First-principles data

formula & space group & system & functional & result \\
\hline
Zr2SSe3 & Pmn21 & - & rVV10 & lowest zone-centre optic mode frequency (negative when imaginary) 19.32 cm-1 \\
tetragonal Ti2CoAl2 & I4mm & neutral Al-site vacancy (VAl) (12-fold site), 25-atom cell & hybrid DFT (HSE06) & average DOS within approximately ±0.4 eV of the Fermi level 0.555 states/eV per atom \\
trigonal CsTlTe (11-20) & P3m1 & 7.5 Å film & TASK & electron affinity χ 0.9 eV \\
trigonal Bi5SbTe9 & P3m1 & neutral Te-site vacancy (VTe) (site 5 of 9), 45-atom cell & rVV10 & calculated width of the largest electronic gap close to EF 0.232 eV; calculated energy of the lowest unoccupied state relative to the highest occupied state 0.232 eV \\